Simulation summary

## (101)-oriented AuIn4Rh surface in P4/mmm, d_slab = 3.7 Å
DFT (PBEsol) results
E_surf: 0.8 J/m²